Relaxed structures from a DFT study of these cases:
- a 2-atom Fe cluster on bare GaAs(110)
- a single Fe adatom on bare GaAs(110)
- a 3-atom Fe cluster on bare GaAs(110)
- a 4-atom Fe cluster on bare GaAs(110)
- a 5-atom Fe cluster on bare GaAs(110)
- a 6-atom Fe cluster on bare GaAs(110)

They can include metastable forms and reference structures, such as a clean host or a free molecule. Learned potentials proposed many of the starting structures, and made any amorphous part.

A slab (As30FeGa30, net moment 2 μB), relaxed in r2SCAN+rVV10 with the first 24 atoms held:
61
Lattice="11.9803 0 0 0 11.2952 0 0 0 27" pbc="T T F"
As 1.997 1.584 2
As 5.99 1.584 2
As 9.984 1.584 2
As 1.997 7.231 2
As 5.99 7.231 2
As 9.984 7.231 2
Ga 0 0.396 2.671
Ga 3.993 0.396 2.671
Ga 7.987 0.396 2.671
Ga 0 6.044 2.671
Ga 3.993 6.044 2.671
Ga 7.987 6.044 2.671
Ga 1.997 2.787 4.159
Ga 5.99 2.787 4.159
Ga 9.984 2.787 4.159
As 0 4.21 4.238
As 3.993 4.21 4.238
As 7.987 4.21 4.238
Ga 1.997 8.434 4.159
Ga 5.99 8.434 4.159
Ga 9.984 8.434 4.159
As 0 9.858 4.238
As 3.993 9.858 4.238
As 7.987 9.858 4.238
Ga 0.002 0.039 6.202
Ga 3.993 0.018 6.236
Ga 7.984 0.039 6.202
As 9.983 1.451 6.237
As 9.983 7 6.165
As 2.001 7.061 6.234
As 5.985 7.061 6.234
As 1.996 1.462 6.252
As 5.99 1.462 6.252
Ga 0.023 5.597 6.263
Ga 3.993 5.62 6.251
Ga 7.963 5.597 6.263
Ga 9.984 8.414 8.114
As 0.01 9.88 8.143
As 7.977 9.88 8.143
As 3.993 9.865 8.217
As 3.994 4.196 8.269
As 8.026 4.214 8.311
As 11.941 4.214 8.311
Ga 1.991 8.44 8.283
Ga 5.995 8.44 8.283
Ga 9.984 2.68 8.384
Ga 1.973 2.779 8.371
Ga 6.015 2.778 8.371
Ga 3.993 0.37 9.831
Ga 0.021 6.144 9.792
Ga 3.993 6.064 9.796
Ga 7.966 6.144 9.792
Fe 9.984 10.116 10.025
Ga 0.102 0.148 10.069
Ga 7.884 0.146 10.069
As 9.984 7.39 10.404
As 9.983 1.419 10.507
As 2.006 1.547 10.52
As 5.981 1.547 10.52
As 2.018 7.297 10.475
As 5.969 7.297 10.475

A slab (As30FeGa30, net moment 2 μB), relaxed in PBEsol with the first 24 atoms held:
61
Lattice="11.9803 0 0 0 11.2952 0 0 0 27" pbc="T T F"
As 1.997 1.584 2
As 5.99 1.584 2
As 9.984 1.584 2
As 1.997 7.231 2
As 5.99 7.231 2
As 9.984 7.231 2
Ga 0 0.396 2.671
Ga 3.993 0.396 2.671
Ga 7.987 0.396 2.671
Ga 0 6.044 2.671
Ga 3.993 6.044 2.671
Ga 7.987 6.044 2.671
Ga 1.997 2.787 4.159
Ga 5.99 2.787 4.159
Ga 9.984 2.787 4.159
As 0 4.21 4.238
As 3.993 4.21 4.238
As 7.987 4.21 4.238
Ga 1.997 8.434 4.159
Ga 5.99 8.434 4.159
Ga 9.984 8.434 4.159
As 0 9.858 4.238
As 3.993 9.858 4.238
As 7.987 9.858 4.238
Ga 3.993 0.028 6.237
Ga 0.003 0.052 6.197
Ga 7.984 0.052 6.197
As 9.984 1.464 6.248
As 9.984 6.984 6.156
As 2.004 7.061 6.239
As 5.983 7.061 6.239
As 1.996 1.476 6.262
As 5.99 1.476 6.262
Ga 0.032 5.59 6.272
Ga 3.993 5.615 6.258
Ga 7.956 5.59 6.272
Ga 9.983 8.393 8.099
As 0 9.871 8.124
As 7.987 9.871 8.123
As 3.993 9.862 8.212
As 3.993 4.19 8.288
As 8.032 4.229 8.337
As 11.936 4.229 8.337
Ga 1.989 8.436 8.292
Ga 5.998 8.436 8.292
Ga 9.984 2.682 8.407
Ga 1.964 2.778 8.395
Ga 6.023 2.778 8.396
Ga 3.994 0.369 9.823
Ga 3.993 6.081 9.795
Ga 0.01 6.202 9.788
Ga 7.977 6.202 9.788
Fe 9.985 10.129 9.903
Ga 0.1 0.122 10.026
Ga 7.889 0.122 10.025
As 9.983 7.478 10.43
As 9.984 1.366 10.511
As 1.992 1.529 10.544
As 5.996 1.529 10.544
As 2.025 7.323 10.498
As 5.962 7.323 10.498

A slab (As30FeGa30, net moment 2 μB), relaxed in rev-vdW-DF2 with the first 24 atoms held:
61
Lattice="11.9803 0 0 0 11.2952 0 0 0 27" pbc="T T F"
As 1.997 1.584 2
As 5.99 1.584 2
As 9.984 1.584 2
As 1.997 7.231 2
As 5.99 7.231 2
As 9.984 7.231 2
Ga 0 0.396 2.671
Ga 3.993 0.396 2.671
Ga 7.987 0.396 2.671
Ga 0 6.044 2.671
Ga 3.993 6.044 2.671
Ga 7.987 6.044 2.671
Ga 1.997 2.787 4.159
Ga 5.99 2.787 4.159
Ga 9.984 2.787 4.159
As 0 4.21 4.238
As 3.993 4.21 4.238
As 7.987 4.21 4.238
Ga 1.997 8.434 4.159
Ga 5.99 8.434 4.159
Ga 9.984 8.434 4.159
As 0 9.858 4.238
As 3.993 9.858 4.238
As 7.987 9.858 4.238
Ga -0.001 0.033 6.242
Ga 7.988 0.033 6.241
As 9.984 7.003 6.205
Ga 3.993 0.011 6.278
As 1.996 1.476 6.299
As 5.991 1.476 6.299
As 9.984 1.47 6.282
Ga 0.029 5.585 6.307
Ga 3.993 5.609 6.294
Ga 7.958 5.585 6.307
As 2.002 7.072 6.28
As 5.985 7.072 6.28
Ga 9.983 8.385 8.205
As 0.001 9.89 8.223
As 7.986 9.89 8.223
As 3.993 9.868 8.294
As 3.994 4.196 8.353
As 8.03 4.224 8.395
As 11.937 4.224 8.395
Ga 1.983 8.423 8.381
Ga 6.004 8.423 8.38
Ga 9.984 2.661 8.485
Ga 1.966 2.76 8.471
Ga 6.021 2.76 8.471
Ga 3.993 6.057 9.937
Ga 0.018 6.159 9.927
Ga 7.969 6.159 9.927
Ga 3.994 0.354 9.97
Fe 9.985 10.134 10.075
Ga 0.114 0.108 10.21
Ga 7.875 0.108 10.208
As 9.984 1.406 10.645
As 2.022 7.331 10.635
As 5.965 7.331 10.634
As 9.984 7.45 10.562
As 2 1.564 10.683
As 5.988 1.563 10.682

A slab (As30Fe2Ga30, net moment 6 μB), relaxed in r2SCAN+rVV10 with the first 24 atoms held:
62
Lattice="11.9803 0 0 0 11.2952 0 0 0 27" pbc="T T F"
As 1.997 1.584 2
As 5.99 1.584 2
As 9.984 1.584 2
As 1.997 7.231 2
As 5.99 7.231 2
As 9.984 7.231 2
Ga 0 0.396 2.671
Ga 3.993 0.396 2.671
Ga 7.987 0.396 2.671
Ga 0 6.044 2.671
Ga 3.993 6.044 2.671
Ga 7.987 6.044 2.671
Ga 1.997 2.787 4.159
Ga 5.99 2.787 4.159
Ga 9.984 2.787 4.159
As 0 4.21 4.238
As 3.993 4.21 4.238
As 7.987 4.21 4.238
Ga 1.997 8.434 4.159
Ga 5.99 8.434 4.159
Ga 9.984 8.434 4.159
As 0 9.858 4.238
As 3.993 9.858 4.238
As 7.987 9.858 4.238
Ga 7.984 0.016 6.213
Ga 11.975 -0.001 6.233
As 1.996 1.433 6.248
As 5.982 1.429 6.236
As 9.989 1.435 6.222
Ga 0.03 5.644 6.232
Ga 4.007 5.639 6.246
Ga 7.963 5.628 6.231
As 9.98 7.029 6.193
As 2.014 7.092 6.249
As 5.993 7.087 6.237
Ga 3.991 11.287 6.246
As 4.025 4.19 8.247
As 7.98 4.159 8.205
As 11.966 4.217 8.23
Ga 9.965 8.425 8.193
As 11.972 9.886 8.222
As 8.01 9.974 8.228
Ga 9.984 2.735 8.319
Ga 2 2.801 8.318
Ga 1.988 8.457 8.324
Ga 6.052 8.468 8.302
As 4.011 9.869 8.263
Ga 6.013 2.695 8.364
Fe 10.101 10.741 9.687
Ga 0.079 6.048 9.79
Ga 3.987 6.048 9.787
Ga 7.878 5.967 9.767
Ga 4.031 0.388 9.867
Ga 0.14 0.439 10.203
As 9.93 7.118 10.365
As 2.114 1.693 10.537
As 9.892 1.691 10.506
As 2.014 7.267 10.501
As 5.983 7.251 10.474
Ga 7.825 11.258 10.522
As 5.997 1.567 10.568
Fe 9.231 9.328 11.211

A slab (As30Fe2Ga30, net moment 6 μB), relaxed in r2SCAN+rVV10 with the first 24 atoms held:
62
Lattice="11.9803 0 0 0 11.2952 0 0 0 27" pbc="T T F"
As 1.997 1.584 2
As 5.99 1.584 2
As 9.984 1.584 2
As 1.997 7.231 2
As 5.99 7.231 2
As 9.984 7.231 2
Ga 0 0.396 2.671
Ga 3.993 0.396 2.671
Ga 7.987 0.396 2.671
Ga 0 6.044 2.671
Ga 3.993 6.044 2.671
Ga 7.987 6.044 2.671
Ga 1.997 2.787 4.159
Ga 5.99 2.787 4.159
Ga 9.984 2.787 4.159
As 0 4.21 4.238
As 3.993 4.21 4.238
As 7.987 4.21 4.238
Ga 1.997 8.434 4.159
Ga 5.99 8.434 4.159
Ga 9.984 8.434 4.159
As 0 9.858 4.238
As 3.993 9.858 4.238
As 7.987 9.858 4.238
As 1.998 1.335 6.144
As 5.995 1.433 6.244
As 9.975 1.422 6.231
Ga 0.009 5.686 6.206
Ga 4.001 5.666 6.229
Ga 7.991 5.653 6.247
As 2.014 7.095 6.23
As 9.982 7.098 6.247
Ga 11.945 11.256 6.239
As 5.997 7.104 6.26
Ga 4.032 11.249 6.257
Ga 7.978 11.276 6.254
Ga 1.99 2.77 8.059
Ga 10.056 2.846 8.249
As 3.979 4.231 8.204
As 0.045 4.325 8.209
As 0.015 9.804 8.227
Ga 5.989 2.819 8.296
As 8.009 4.231 8.258
As 3.945 9.863 8.289
As 7.988 9.861 8.276
Ga 1.983 8.316 8.379
Ga 5.96 8.434 8.375
Ga 9.983 8.389 8.375
Ga 0 0.367 9.736
Ga 7.955 0.423 9.837
Ga 4.064 0.476 9.775
Ga 7.946 6.051 9.869
Fe 1.9 4.492 10.048
Ga 3.967 5.866 10.12
As 10.047 1.612 10.432
As 1.969 1.674 10.356
As 6.003 1.685 10.51
Ga 11.756 5.679 10.549
As 1.885 7.144 10.506
As 5.934 7.206 10.523
As 9.907 7.266 10.546
Fe 0.045 3.27 11.017

A slab (As30Fe2Ga30, net moment 4 μB), relaxed in r2SCAN+rVV10 with the first 24 atoms held:
62
Lattice="11.9803 0 0 0 11.2952 0 0 0 27" pbc="T T F"
As 1.997 1.584 2
As 5.99 1.584 2
As 9.984 1.584 2
As 1.997 7.231 2
As 5.99 7.231 2
As 9.984 7.231 2
Ga 0 0.396 2.671
Ga 3.993 0.396 2.671
Ga 7.987 0.396 2.671
Ga 0 6.044 2.671
Ga 3.993 6.044 2.671
Ga 7.987 6.044 2.671
Ga 1.997 2.787 4.159
Ga 5.99 2.787 4.159
Ga 9.984 2.787 4.159
As 0 4.21 4.238
As 3.993 4.21 4.238
As 7.987 4.21 4.238
Ga 1.997 8.434 4.159
Ga 5.99 8.434 4.159
Ga 9.984 8.434 4.159
As 0 9.858 4.238
As 3.993 9.858 4.238
As 7.987 9.858 4.238
As 9.993 1.347 6.16
As 2.022 1.42 6.227
As 5.98 1.413 6.225
Ga 0.017 5.672 6.214
Ga 3.995 5.678 6.232
Ga 7.97 5.675 6.212
As 9.984 7.09 6.234
Ga 0.041 11.268 6.249
As 1.993 7.117 6.259
As 5.997 7.122 6.261
Ga 4.001 11.255 6.257
Ga 7.965 11.266 6.251
Ga 9.981 2.752 8.117
As 3.993 4.242 8.214
As 7.984 4.203 8.163
As 11.978 4.207 8.171
Ga 2.014 2.791 8.279
Ga 5.968 2.787 8.275
As 3.991 9.843 8.281
As 0.026 9.957 8.34
As 7.962 9.957 8.341
Ga 1.971 8.407 8.396
Ga 6.013 8.413 8.399
Ga 9.983 8.622 8.484
Fe 9.988 6.285 8.569
Ga 3.989 0.426 9.803
Ga 0.034 0.593 9.825
Ga 7.945 0.595 9.821
Ga 3.998 6.032 9.848
Fe 9.977 4.454 10.095
Ga 0.117 5.703 10.176
Ga 7.88 5.716 10.156
As 9.98 1.813 10.436
As 2.05 1.705 10.501
As 5.931 1.706 10.497
As 2 7.176 10.526
As 5.995 7.18 10.53
As 9.993 6.953 10.806

A slab (As30Fe2Ga30, net moment 6 μB), relaxed in r2SCAN+rVV10 with the first 24 atoms held:
62
Lattice="11.9803 0 0 0 11.2952 0 0 0 27" pbc="T T F"
As 1.997 1.584 2
As 5.99 1.584 2
As 9.984 1.584 2
As 1.997 7.231 2
As 5.99 7.231 2
As 9.984 7.231 2
Ga 0 0.396 2.671
Ga 3.993 0.396 2.671
Ga 7.987 0.396 2.671
Ga 0 6.044 2.671
Ga 3.993 6.044 2.671
Ga 7.987 6.044 2.671
Ga 1.997 2.787 4.159
Ga 5.99 2.787 4.159
Ga 9.984 2.787 4.159
As 0 4.21 4.238
As 3.993 4.21 4.238
As 7.987 4.21 4.238
Ga 1.997 8.434 4.159
Ga 5.99 8.434 4.159
Ga 9.984 8.434 4.159
As 0 9.858 4.238
As 3.993 9.858 4.238
As 7.987 9.858 4.238
Ga 7.979 0.02 6.208
Ga 11.972 0.006 6.225
As 1.993 1.435 6.248
As 5.976 1.43 6.236
As 9.983 1.438 6.223
Ga 0.024 5.641 6.235
Ga 4.002 5.634 6.248
Ga 7.964 5.628 6.234
As 9.98 7.036 6.201
As 2.01 7.088 6.247
As 5.989 7.085 6.238
Ga 3.988 11.286 6.245
As 7.983 4.155 8.208
As 11.965 4.208 8.234
Ga 9.962 8.441 8.204
As 11.979 9.899 8.218
As 7.997 9.969 8.216
Ga 9.985 2.723 8.33
Ga 2 2.797 8.322
As 4.024 4.191 8.251
Ga 1.988 8.454 8.318
Ga 6.046 8.463 8.296
As 4.008 9.868 8.26
Ga 6.013 2.696 8.364
Fe 10.075 10.749 9.701
Ga 0.087 6.043 9.791
Ga 7.883 5.965 9.769
Ga 3.993 6.05 9.79
Ga 4.034 0.39 9.864
Ga 0.157 0.396 10.168
As 9.937 7.113 10.366
As 2.109 1.678 10.537
As 9.902 1.674 10.52
As 2.018 7.27 10.499
As 5.992 7.256 10.473
Ga 7.8 11.232 10.5
As 5.998 1.563 10.565
Fe 9.209 9.313 11.215

A slab (As30Fe2Ga30, net moment 6 μB), relaxed in r2SCAN+rVV10 with the first 24 atoms held:
62
Lattice="11.9803 0 0 0 11.2952 0 0 0 27" pbc="T T F"
As 1.997 1.584 2
As 5.99 1.584 2
As 9.984 1.584 2
As 1.997 7.231 2
As 5.99 7.231 2
As 9.984 7.231 2
Ga 0 0.396 2.671
Ga 3.993 0.396 2.671
Ga 7.987 0.396 2.671
Ga 0 6.044 2.671
Ga 3.993 6.044 2.671
Ga 7.987 6.044 2.671
Ga 1.997 2.787 4.159
Ga 5.99 2.787 4.159
Ga 9.984 2.787 4.159
As 0 4.21 4.238
As 3.993 4.21 4.238
As 7.987 4.21 4.238
Ga 1.997 8.434 4.159
Ga 5.99 8.434 4.159
Ga 9.984 8.434 4.159
As 0 9.858 4.238
As 3.993 9.858 4.238
As 7.987 9.858 4.238
As 2.006 1.433 6.24
As 5.981 1.433 6.245
As 9.971 1.363 6.171
Ga 7.948 5.645 6.23
Ga 0.056 5.673 6.194
Ga 4.004 5.659 6.241
Ga 0.021 11.277 6.246
Ga 7.955 11.266 6.246
As 2.017 7.118 6.261
As 5.991 7.113 6.254
As 9.985 7.084 6.269
Ga 3.99 11.266 6.263
Ga 9.949 2.809 8.126
As 0.023 4.191 8.112
Ga 2.054 2.795 8.307
Ga 6.008 2.809 8.309
As 4.016 4.258 8.257
As 7.973 4.314 8.258
As 3.997 9.823 8.273
As 7.976 9.877 8.286
As 11.979 9.881 8.278
Ga 1.972 8.396 8.404
Ga 6.009 8.369 8.408
Ga 9.975 8.463 8.391
Fe 10.072 5.712 8.677
Ga 4.013 0.395 9.799
Ga 0.073 0.476 9.788
Ga 7.947 0.478 9.8
Ga 3.972 6.053 9.903
Ga 11.953 5.814 10.214
As 10.004 1.675 10.376
As 2.045 1.647 10.493
As 5.973 1.649 10.496
Fe 9.846 4.243 10.578
As 1.943 7.175 10.562
As 5.95 7.227 10.568
As 9.888 7.27 10.57
Ga 7.828 5.62 10.692

A slab (As30Fe2Ga30, net moment 6 μB), relaxed in r2SCAN+rVV10 with the first 24 atoms held:
62
Lattice="11.9803 0 0 0 11.2952 0 0 0 27" pbc="T T F"
As 1.997 1.584 2
As 5.99 1.584 2
As 9.984 1.584 2
As 1.997 7.231 2
As 5.99 7.231 2
As 9.984 7.231 2
Ga 0 0.396 2.671
Ga 3.993 0.396 2.671
Ga 7.987 0.396 2.671
Ga 0 6.044 2.671
Ga 3.993 6.044 2.671
Ga 7.987 6.044 2.671
Ga 1.997 2.787 4.159
Ga 5.99 2.787 4.159
Ga 9.984 2.787 4.159
As 0 4.21 4.238
As 3.993 4.21 4.238
As 7.987 4.21 4.238
Ga 1.997 8.434 4.159
Ga 5.99 8.434 4.159
Ga 9.984 8.434 4.159
As 0 9.858 4.238
As 3.993 9.858 4.238
As 7.987 9.858 4.238
As 2.004 1.381 6.199
As 5.996 1.421 6.234
As 9.985 1.358 6.17
Ga 3.979 5.67 6.232
Ga 7.972 5.676 6.221
Ga 11.976 5.688 6.212
As 1.99 7.117 6.249
As 9.969 7.095 6.237
Ga 4.009 11.274 6.237
As 5.976 7.113 6.253
Ga 0.011 11.227 6.267
Ga 7.969 11.244 6.263
Ga 10.019 2.784 8.108
Ga 1.992 2.8 8.189
As 3.981 4.245 8.228
As 7.983 4.218 8.202
As 0.06 4.266 8.183
Ga 5.966 2.819 8.271
As 11.934 9.809 8.295
As 3.954 9.877 8.253
As 8.016 9.855 8.302
Ga 9.966 8.291 8.413
Ga 1.976 8.381 8.411
Ga 5.98 8.469 8.354
Ga 4.022 0.435 9.801
Ga 11.914 0.432 9.758
Ga 7.93 0.494 9.765
Ga 7.96 6.029 9.847
Ga 3.982 6.082 9.832
Fe 0.187 5.821 10.016
Fe 10.319 4.308 10.118
As 1.936 1.623 10.386
As 9.96 1.712 10.403
As 5.961 1.684 10.481
As 10.057 6.955 10.523
As 5.996 7.231 10.489
As 2.053 7.252 10.562
Ga 0.581 3.865 11.337

A slab (As30Fe2Ga30, net moment 4 μB), relaxed in rev-vdW-DF2 with the first 24 atoms held:
62
Lattice="11.9803 0 0 0 11.2952 0 0 0 27" pbc="T T F"
As 1.997 1.584 2
As 5.99 1.584 2
As 9.984 1.584 2
As 1.997 7.231 2
As 5.99 7.231 2
As 9.984 7.231 2
Ga 0 0.396 2.671
Ga 3.993 0.396 2.671
Ga 7.987 0.396 2.671
Ga 0 6.044 2.671
Ga 3.993 6.044 2.671
Ga 7.987 6.044 2.671
Ga 1.997 2.787 4.159
Ga 5.99 2.787 4.159
Ga 9.984 2.787 4.159
As 0 4.21 4.238
As 3.993 4.21 4.238
As 7.987 4.21 4.238
Ga 1.997 8.434 4.159
Ga 5.99 8.434 4.159
Ga 9.984 8.434 4.159
As 0 9.858 4.238
As 3.993 9.858 4.238
As 7.987 9.858 4.238
As 9.984 1.341 6.19
Ga 0.004 5.683 6.248
Ga 7.982 5.682 6.249
As 2.013 1.429 6.273
As 5.973 1.429 6.273
Ga 3.993 5.675 6.271
As 1.991 7.137 6.309
As 5.996 7.137 6.309
As 9.983 7.132 6.3
Ga 0.036 11.25 6.295
Ga 3.993 11.246 6.303
Ga 7.951 11.251 6.294
Ga 9.985 2.719 8.194
As 8.007 4.215 8.238
As 11.961 4.218 8.239
As 3.993 4.249 8.288
Ga 2.009 2.776 8.375
Ga 5.977 2.775 8.375
As 3.993 9.85 8.368
As 0.023 9.976 8.434
As 7.963 9.977 8.433
Ga 1.965 8.4 8.498
Ga 6.021 8.402 8.498
Fe 9.983 6.255 8.612
Ga 9.982 8.604 8.611
Ga 3.993 0.423 9.951
Ga 0.037 0.616 9.965
Ga 7.95 0.617 9.964
Ga 3.995 6.02 9.983
Fe 9.983 4.526 10.146
Ga 0.126 5.697 10.288
Ga 7.865 5.704 10.279
As 9.984 1.888 10.583
As 2.06 1.749 10.662
As 5.927 1.749 10.662
As 1.995 7.204 10.69
As 5.994 7.205 10.69
As 9.987 6.988 10.88

A slab (As30Fe2Ga30, net moment 4 μB), relaxed in PBEsol with the first 24 atoms held:
62
Lattice="11.9803 0 0 0 11.2952 0 0 0 27" pbc="T T F"
As 1.997 1.584 2
As 5.99 1.584 2
As 9.984 1.584 2
As 1.997 7.231 2
As 5.99 7.231 2
As 9.984 7.231 2
Ga 0 0.396 2.671
Ga 3.993 0.396 2.671
Ga 7.987 0.396 2.671
Ga 0 6.044 2.671
Ga 3.993 6.044 2.671
Ga 7.987 6.044 2.671
Ga 1.997 2.787 4.159
Ga 5.99 2.787 4.159
Ga 9.984 2.787 4.159
As 0 4.21 4.238
As 3.993 4.21 4.238
As 7.987 4.21 4.238
Ga 1.997 8.434 4.159
Ga 5.99 8.434 4.159
Ga 9.984 8.434 4.159
As 0 9.858 4.238
As 3.993 9.858 4.238
As 7.987 9.858 4.238
As 9.982 1.335 6.154
As 2.012 1.41 6.228
As 5.973 1.408 6.227
Ga 0.013 5.691 6.214
Ga 3.995 5.689 6.23
Ga 7.979 5.691 6.216
As 9.987 7.119 6.234
As 1.993 7.134 6.27
As 5.998 7.133 6.269
Ga 0.03 11.253 6.266
Ga 3.992 11.255 6.259
Ga 7.955 11.251 6.266
Ga 9.981 2.721 8.122
As 7.983 4.179 8.145
As 11.979 4.179 8.144
As 3.993 4.236 8.205
Ga 2.024 2.767 8.287
Ga 5.959 2.763 8.287
As 3.991 9.852 8.29
Ga 1.965 8.429 8.409
Ga 6.016 8.429 8.408
As 0.003 9.962 8.375
As 7.979 9.96 8.374
Fe 9.983 6.243 8.451
Ga 9.981 8.565 8.533
Ga 3.991 0.44 9.811
Ga 0.028 0.638 9.823
Ga 7.955 0.634 9.824
Ga 3.991 6.038 9.82
Fe 9.978 4.524 9.974
Ga 0.121 5.759 10.018
Ga 7.861 5.766 10.013
As 2.057 1.727 10.528
As 5.926 1.724 10.529
As 9.98 1.886 10.468
As 1.994 7.182 10.538
As 5.987 7.183 10.539
As 9.983 6.881 10.751

A slab (As30Fe2Ga30, net moment 6 μB), relaxed in rev-vdW-DF2 with the first 24 atoms held:
62
Lattice="11.9803 0 0 0 11.2952 0 0 0 27" pbc="T T F"
As 1.997 1.584 2
As 5.99 1.584 2
As 9.984 1.584 2
As 1.997 7.231 2
As 5.99 7.231 2
As 9.984 7.231 2
Ga 0 0.396 2.671
Ga 3.993 0.396 2.671
Ga 7.987 0.396 2.671
Ga 0 6.044 2.671
Ga 3.993 6.044 2.671
Ga 7.987 6.044 2.671
Ga 1.997 2.787 4.159
Ga 5.99 2.787 4.159
Ga 9.984 2.787 4.159
As 0 4.21 4.238
As 3.993 4.21 4.238
As 7.987 4.21 4.238
Ga 1.997 8.434 4.159
Ga 5.99 8.434 4.159
Ga 9.984 8.434 4.159
As 0 9.858 4.238
As 3.993 9.858 4.238
As 7.987 9.858 4.238
As 9.984 1.386 6.237
Ga 0.035 5.675 6.23
Ga 7.955 5.677 6.228
As 2.009 1.425 6.286
As 5.977 1.426 6.286
Ga 3.993 5.642 6.287
As 2.013 7.125 6.3
As 5.974 7.125 6.3
As 9.985 7.091 6.266
Ga 3.994 11.227 6.325
Ga 0.023 11.252 6.299
Ga 7.964 11.252 6.299
As 0.049 4.309 8.249
As 7.94 4.307 8.244
Ga 9.986 2.79 8.262
As 3.993 4.25 8.342
Ga 2.007 2.764 8.393
Ga 5.98 2.765 8.392
Ga 9.983 8.345 8.438
As 3.994 9.787 8.381
As 7.995 9.848 8.362
As 11.972 9.848 8.362
Ga 1.961 8.322 8.525
Ga 6.026 8.321 8.526
Fe 9.981 5.239 9.197
Ga 0.085 0.425 9.946
Ga 3.994 0.372 9.942
Ga 7.904 0.426 9.945
Ga 3.993 6.015 10.074
As 9.983 1.642 10.535
As 9.984 7.173 10.613
As 2.033 1.673 10.653
As 5.955 1.674 10.652
Ga 0.092 5.486 10.698
Ga 7.888 5.478 10.697
As 1.955 7.159 10.742
As 6.033 7.155 10.743
Fe 9.978 4.089 11.026

A slab (As30Fe3Ga30, net moment 10 μB), relaxed in r2SCAN+rVV10 with the first 24 atoms held:
63
Lattice="11.9803 0 0 0 11.2952 0 0 0 27" pbc="T T F"
As 1.997 1.584 2
As 5.99 1.584 2
As 9.984 1.584 2
As 1.997 7.231 2
As 5.99 7.231 2
As 9.984 7.231 2
Ga 0 0.396 2.671
Ga 3.993 0.396 2.671
Ga 7.987 0.396 2.671
Ga 0 6.044 2.671
Ga 3.993 6.044 2.671
Ga 7.987 6.044 2.671
Ga 1.997 2.787 4.159
Ga 5.99 2.787 4.159
Ga 9.984 2.787 4.159
As 0 4.21 4.238
As 3.993 4.21 4.238
As 7.987 4.21 4.238
Ga 1.997 8.434 4.159
Ga 5.99 8.434 4.159
Ga 9.984 8.434 4.159
As 0 9.858 4.238
As 3.993 9.858 4.238
As 7.987 9.858 4.238
As 1.988 1.343 6.164
As 6.029 1.418 6.223
Ga 3.981 5.7 6.194
Ga 11.967 5.652 6.227
As 1.977 7.097 6.234
Ga 4.035 11.286 6.225
Ga 11.941 11.264 6.238
As 9.992 1.463 6.258
Ga 7.987 5.639 6.254
As 5.999 7.09 6.257
As 9.97 7.088 6.253
Ga 8.03 11.276 6.252
Ga 1.929 2.741 8.142
As 3.965 4.204 8.112
Ga 5.982 2.824 8.24
As 3.985 9.831 8.194
As 11.973 9.808 8.223
Ga 10.032 2.86 8.321
As 0.037 4.333 8.256
As 7.991 4.26 8.3
As 8.003 9.863 8.275
Ga 10.011 8.343 8.404
Ga 2.006 8.371 8.358
Ga 5.996 8.426 8.354
Fe 2.177 5.047 9.649
Ga 4.007 0.322 9.775
Ga 11.798 0.305 9.804
Ga 7.958 0.455 9.803
Ga 8.051 6.087 9.941
As 1.922 1.436 10.359
As 5.88 1.655 10.466
As 9.94 1.656 10.51
As 2.039 7.321 10.524
Fe 3.872 3.593 10.59
Ga 11.942 5.559 10.649
As 10.082 7.181 10.593
As 6.164 7.439 10.588
Ga 4.229 5.998 10.686
Fe 1.595 3.674 11.356

A slab (As30Fe3Ga30, net moment 10 μB), relaxed in r2SCAN+rVV10 with the first 24 atoms held:
63
Lattice="11.9803 0 0 0 11.2952 0 0 0 27" pbc="T T F"
As 1.997 1.584 2
As 5.99 1.584 2
As 9.984 1.584 2
As 1.997 7.231 2
As 5.99 7.231 2
As 9.984 7.231 2
Ga 0 0.396 2.671
Ga 3.993 0.396 2.671
Ga 7.987 0.396 2.671
Ga 0 6.044 2.671
Ga 3.993 6.044 2.671
Ga 7.987 6.044 2.671
Ga 1.997 2.787 4.159
Ga 5.99 2.787 4.159
Ga 9.984 2.787 4.159
As 0 4.21 4.238
As 3.993 4.21 4.238
As 7.987 4.21 4.238
Ga 1.997 8.434 4.159
Ga 5.99 8.434 4.159
Ga 9.984 8.434 4.159
As 0 9.858 4.238
As 3.993 9.858 4.238
As 7.987 9.858 4.238
Ga 4.003 0.04 6.206
As 1.975 1.414 6.246
As 6.014 1.433 6.244
As 9.977 1.446 6.243
Ga 4.031 5.642 6.223
Ga 8.014 5.635 6.245
Ga 11.959 5.636 6.234
As 2 7.028 6.188
As 6.022 7.074 6.219
Ga 7.996 11.282 6.25
Ga 11.943 11.278 6.243
As 9.989 7.107 6.25
As 4.04 9.84 8.139
As 0.004 4.218 8.236
As 4.02 4.161 8.17
As 7.99 4.204 8.238
Ga 1.913 8.369 8.216
Ga 2 2.779 8.312
Ga 9.999 2.754 8.35
Ga 6.03 8.407 8.288
Ga 9.969 8.468 8.334
As 7.974 9.919 8.297
As 11.95 9.944 8.276
Ga 6 2.735 8.351
Fe 2.079 10.949 9.209
Ga 4.066 5.934 9.765
Ga 7.998 6.046 9.801
Ga 11.919 6.069 9.786
Ga 7.966 0.467 9.908
As 2.062 7.096 10.447
Fe 3.261 9.287 10.377
As 9.951 1.645 10.523
As 1.988 1.812 10.534
As 5.964 7.236 10.474
As 9.97 7.283 10.508
Ga 11.758 0.028 10.621
As 6.06 1.741 10.592
Ga 4.215 0.223 10.861
Fe 1.951 10.921 11.547
